DFT results

HISS predicts that Cd3HgSe4 (space group Pmn21) has a calculated band gap of 1.47 eV.
BEEF-vdW gives orthorhombic Ni2Ir4W3Mo3 (space group Imm2, orthorhombic) a calculated band gap of 0.00 eV.
GGA-PBEsol predicts that a thin (10-10)-oriented layer of InPdTi (thickness ≈ 8 Å) has a calculated band gap of 0.00 eV.
HSE predicts that BePbSb2 (space group I-42d) has a calculated band gap of 0.00 eV.
HSE gives orthorhombic GaCsP(1 0 0) surface (space group Immm, orthorhombic) (5.8 Å thick) (remark: doubtful: the run may have ended in a false, metastable or unconverged electronic or spin state) a calculated band gap of 0.00 eV.
HSE gives tetragonal MgKRbH4(1 0 0) surface (space group I4mm, tetragonal) (6.1 Å thick) a calculated band gap of 3.11 eV.
HSE predicts that orthorhombic WZrMn2O8(0 1 0) surface (space group Cmmm, orthorhombic) (7.0 Å thick) (remark: not the ground state) has a calculated band gap of 3.01 eV.
HISS predicts that WIrRh (space group P21/m) has a calculated band gap of 0.00 eV.
HSE gives monoclinic W8Ta2Ti(0 0 1) surface (space group C2/m, monoclinic) (13.7 Å thick) a calculated band gap of 0.00 eV.
HSE gives monoclinic BiNbZr3(1 0 0) surface (space group C2/m, monoclinic) (10.9 Å thick) a calculated band gap of 0.00 eV.
HSE06+D3(BJ) gives monoclinic MoReTiS3Se3 (space group Cm, monoclinic) a calculated band gap of 0.00 eV.
HSE gives orthorhombic CoRu5Sc6(0 0 1) surface (space group Immm, orthorhombic) (13.4 Å thick) a calculated band gap of 0.00 eV.
r2SCAN+SOC predicts that tetragonal Ag2Au2La (space group I4/mmm, tetragonal) has a calculated band gap of 0.00 eV.
HSE gives the (10-10) surface of Pb5SnS4Se2 (space group P-3m1) (7.3 Å film) a calculated band gap of 1.41 eV.
HSE predicts that hexagonal Cu2Ti(10-10) surface (space group P6_3/mmc, hexagonal) (8.3 Å thick) has a calculated band gap of 0.00 eV.
PBEsol+D3(BJ) predicts that tetragonal Sn2In4Au3(1 0 0) surface (space group I-4m2, tetragonal) (9.3 Å thick) has a calculated band gap of 0.00 eV.
GGA-PBEsol predicts that the (100) surface of ZrNiSi (space group Imm2) (9.8 Å film) has a calculated band gap of 0.00 eV.
HSE predicts that trigonal Cu2CaBaSi2(11-20) surface (space group P-3m1, trigonal) (4.1 Å thick) has a calculated band gap of 0.00 eV.
HSE predicts that monoclinic Zr4C2O (space group C2/m, monoclinic) has a calculated band gap of 0.00 eV.
LDA predicts that tetragonal Ir4Ti4Zr5 (space group I4/m, tetragonal) has a calculated band gap of 0.00 eV.
rVV10 gives triclinic CoCr3Te4Br4 (space group P1, triclinic) a calculated band gap of 0.34 eV.
HSEsol+SOC predicts that monoclinic Bi2AgO3F(0 1 0) surface (space group P2_1/m, monoclinic) (5.3 Å thick) has a calculated band gap of 2.95 eV.
HISS gives rhombohedral AlZnPS(11-20) surface (space group R3m, rhombohedral) (13.4 Å thick) a calculated band gap of 2.93 eV.
HSE gives tetragonal Ru5Nb2Ti3(1 1 0) surface (space group P4/mmm, tetragonal) (8.7 Å thick) a calculated band gap of 0.00 eV.
HSE predicts that the (100) surface of BaScSn (space group P4/nmm) (9.9 Å film) has a calculated band gap of 0.00 eV.
HSE predicts that tetragonal Ga2AuPtLa(1 1 0) surface (space group P4/nmm, tetragonal) (6.6 Å thick) has a calculated band gap of 0.00 eV.
GGA-PBEsol gives CaCuAuSiSe4 (space group C2) a calculated band gap of 0.28 eV.
r²SCAN gives orthorhombic Mg3S2Se(0 1 0) surface (space group Immm, orthorhombic) (7.9 Å thick) a calculated band gap of 2.63 eV.
HSE03 gives tetragonal Al5Sc4Ba (space group P4/mmm, tetragonal) a calculated band gap of 0.00 eV.
GW (G0W0 from PBEsol) predicts that Bi2O2Se (space group C2/c) has a calculated band gap of 1.71 eV.
BEEF-vdW gives tetragonal Cu2CaP2(1 0 0) surface (space group P4/nmm, tetragonal) (7.9 Å thick) a calculated band gap of 0.00 eV.
OFR2 gives orthorhombic Cu3NiPt(1 1 0) surface (space group Imm2, orthorhombic) (8.4 Å thick) a calculated band gap of 0.00 eV.